At the HSE06 ΔSCF on r2SCAN geometries level, the O atom (of those within 4 Å) whose 1s level changes most at interstitial H (charge -1) in non-crystalline Ga-Zn oxide of metal composition Ga:Zn = 1:2 (remark: not checked against measurements; a learned potential made the glass; without the cell's charged background, about 0.2 eV higher per unit of positive charge; some sites include a lasting rearrangement of the glass; most sites probably have a lower form) shows a mean shift in O 1s core-electron binding energy (ΔCEBE) across 29 sites, measured from the oxygen average in the defect-free film of -0.30 eV, an O 1s core-level shift (CLS) from the mean O 1s BE of the defect-free film, minimum across 29 sites of -1.29 eV, an O 1s chemical shift with respect to the average O 1s binding energy in the defect-free film, highest of 29 sites of 0.62 eV, an O 1s core-level binding energy shift relative to the O average in the defect-free film, averaged over the 6 sites bonded to 2 Ga and 1 Zn of -0.22 eV, an O 1s core-level binding energy shift relative to the O average in the defect-free film, averaged over the 8 sites bonded to 1 Ga and 2 Zn of -0.39 eV and an O 1s core-level binding energy shift relative to the O average in the defect-free film, averaged over the 6 sites bonded to 1 Ga and 3 Zn of -0.09 eV.
At the rev-vdW-DF2 level, the band of the umbrella of CH3 bonded to N (2 modes per cell) at the reacting site after the step O-HfCl3* + Me2NNH2 → O-HfCl2(NHNMe2)* + HCl (earlier: HfCl4 binds at O-H and loses Cl as HCl) on OH-terminated α-cristobalite SiO₂(101) with 4.9 single Si-OH groups per nm² (slab model with a cell area of 1.6 nm²) (remark: not checked against measurements; the product may have lower forms) shows a surface-normal component of the infrared intensity per cell of 1.7 km/mol.
At the DFT-r2SCAN level, an In atom (bonded to 6 O; 3.37 Å from the defect) at an O vacancy holding one H (charge -1; as H on metal; the missing O was bonded to 3 In; nearest metals In at 1.4 Å, In at 2.2 Å, In at 2.6 Å, In at 3.6 Å and Ga at 3.8 Å) in amorphous In-Ga-Zn oxide (In:Ga:Zn = 4:1:1) (remark: not checked against measurements; a learned potential made the glass; metals trap two of the electrons, and in HSE06 such forms are almost never as stable as charge +1; includes a lasting rearrangement of the glass; without the cell's charged background, about 0.2 eV higher per unit of positive charge; with the core hole its sign may differ) shows an In 1s XPS binding energy shift (initial-state approximation) referenced to the mean of all In sites in the defect-free film of -0.47 eV and an initial-state In 1s core-level binding energy shift relative to the same atom in the defect-free structure of -0.15 eV.
According to TASK on r2SCAN geometries, c-SrTiO₃:Ce (Pm-3m) with Ce_Sr on 6.25% of Sr sites, 1.0×10²¹ cm⁻³ (periodic charge-neutral doping, pristine r2SCAN lattice constants, SOC not included) (remark: not checked against measurements; forms that distort the whole host were lower) has a mean energy of the lowest majority-spin Ce f level in the conduction band (above the valence band edge) of 3.25 eV, a bottom of the lowest majority-spin Ce f level in the conduction band (above the valence band edge) of 3.24 eV, a top of the lowest majority-spin Ce f level in the conduction band (above the valence band edge) of 3.25 eV, a filling of the lowest majority-spin Ce f level in the conduction band of 0.0 % and a share on Ce of the lowest majority-spin Ce f level in the conduction band of 97 %.
At the r2SCAN with half a core hole level, an O atom (neighbours Ga at 1.84 Å (which has 4 O), Zn at 1.99 Å (5 O), Zn at 1.99 Å (4 O), Zn at 2.11 Å (5 O)) in amorphous Ga-Zn oxide (Ga:Zn = 1:5) (defect-free, quenched sample 3, 1 eV broadening, energy scale calibrated to ZnO's measured peak) (remark: not checked against measurements; a learned potential made the glass) shows an oxygen K-edge photoabsorption cross section at peak 1 of 3 of 1.01 Mb, an O K-edge absorption cross section at the 2nd of 3 peaks of 1.20 Mb and an O K-edge absorption cross section at the 3rd of 3 peaks of 0.82 Mb.
At the r2SCAN with semicore states level, a Zn atom (bonded to 4 O at 1.93 to 2.08 Å) in a-InGaZnO (In:Ga:Zn = 1:1:4) (quenched structure 5, no defects) (remark: such values missed their lab check; a learned potential made the glass) shows a ⁶⁷Zn NMR quadrupolar coupling parameter C_Q of -18.2 MHz.
According to DFT-r2SCAN, a regular Si-O bond near the interface of HfO2/nitrided SiO2 on Si(001) (1.4 Å into the amorphous SiO2 from interface 2, the first interface of SiO2 with HfO2, total charge 0, reaction: Si-O + H2 → Si-H + H-O) (remark: one path at one site in one model; an end point may not be fully relaxed; the path dips below its start; the reactants have a lower arrangement; not checked against measurements) has a forward energy barrier of 2.08 eV and a reaction energy, ΔE of 1.57 eV.
According to DFT-HSE06, a Si_{Al} center in θ-Al₂O₃ (charge state 0, total spin 1/2, Al site with CN = 4 (avg. Al–O 1.77 Å), point group ≈ C1) (remark: this charge is never the stable one) has a total spin-up minus spin-down population of the Al atoms of 0.22 electrons, a total spin-up minus spin-down population of the O atoms of 0.41 electrons and a total spin-up minus spin-down population of the Si atoms of 0.37 electrons.
According to DFT-r2SCAN, the Vac_{N}–As_{N} complex in wurtzite GaN (spin-polarized, total moment 1 μB at charge state 0 and 0 μB at charge state -1) (remark: such barriers missed their lab check, and real ones can be far lower) has an electron capture barrier E_b (classical, CCD, initial charge state q = 0) of 0.10 eV, a Marcus barrier for electron capture in charge state 0 of 0.10 eV, a hole capture barrier E_b (classical, CCD, initial charge state q = -1) of 1.46 eV and a non-radiative hole-capture barrier by Marcus theory, starting from charge state -1 of 1.01 eV.
According to DFT-PBEsol, palladium replacing silver at the pure edge (1/2)⟨110⟩ dislocation in Ag (Fm3̄m) (b = 1/2⟨110⟩, line direction ⟨112⟩, slip plane (111), defect spacing of 9.9 Å along the line) has a distance between Pd and its closest neighboring atom in the bulk of 2.84 angstrom and a Löwdin charge of Pd in the bulk of -0.19 e.
According to B3LYP-D4/C-PCM, the second intermediate species formed as HF splits the silicon–germanium bond of SiF₃-Ge(GeH₃)₃ (a cluster mimicking SiGe) in aqueous solution (3 further explicit waters, etchant at 1 mol/L, associative path; at this point: with the bond broken and a new group on the center) has a Si–Ge(leaving group) distance of 4.154 angstrom.
According to LDA on r2SCAN+rVV10 geometries, a free-standing (10-10) film of 6 cation layers cut from wurtzite (P63mc) AlN (3×2 cell, bare, doped with 1 La for Al per 92 Å² cell, dopants in the outermost cation layer) (remark: the same calculation in r2SCAN+rVV10 missed its lab check) has a La segregation energy with respect to the middle of the slab (negative values favour segregation) of -3.816 eV per La.